DFT results

V_O filled by one H in low-density amorphous InGaZnO₄ (mass density 5.24 g/cm³) by HSE06 (remark: a learned potential made the glass; not checked against measurements; the RPA puts such levels lower in energy; some of its traps are shallow in r2SCAN, and may ionise in a larger cell) -> σ[ε(+1/-1)], site-to-site 0.24 eV, standard deviation of the (+1/-1) charge transition level over sites, after any downhill hop in each charge state 0.24 eV